First-principles data

| Crystal | System | Method | Remark | a$_{iso}$(²⁷Al) [MHz] | Axial part b of the aluminum-27 hyperfine interaction (A∥ = A$_{iso}$ + 2b) [MHz] |
|---|---|---|---|---|---|
| corundum (aluminum oxide) | Al-site Na, charge +1, spin 3/2, about C3 symmetry, nucleus: Al with 6 O at 1.81 to 2.03 Å, 1.88 Å from the atom with the most spin, mean of 3 alike | DD-PBE0 on HSE06 geometries | the ground state is unsure; the isotropic part lacks core polarization | -9.95 | 0.40 |